Computed values

We ran r²SCAN on HSE06 geometries on W at an interstitial site (W_i) in ZB gallium monoarsenide (charge +2, spin 1, about C3v symmetry, nucleus: As with 4 Ga at 2.38 to 2.47 Å, 5.07 Å from the atom with the most spin, mean of 3 alike) and found that its quadrupole coupling eQVzz/h of ⁷⁵As is 58.6 MHz and its net spin on the atom (in its Voronoi cell) is 0.020 electrons.